baddeleyite-type HfO2, S dopant on an O site (SO), charge +1, spin 1/2, on the O site with 3 Hf at a mean 2.08 Å, about C1 symmetry, nucleus: Hf with 6 O at 2.05 to 2.25 Å and 1 S at 2.43 Å, 2.43 Å from the atom with the most spin
functional: r²SCAN on HSE06 geometries
remark: this charge is never the stable one; the isotropic part lacks core polarization
isotropic ¹⁷⁷Hf hyperfine coupling a: 8.38 MHz
axial ¹⁷⁷Hf hyperfine coupling b (A∥ = a + 2b): 3.05 MHz